DFT results

At the DFT-PBEsol level, cubic Ag7Ge (Fm-3m) shows a volume of 17 Å³/atom.
At the DFT-PBEsol level, monoclinic Ir3ZrGe4 (Pm) shows a volume of 16 Å³/atom.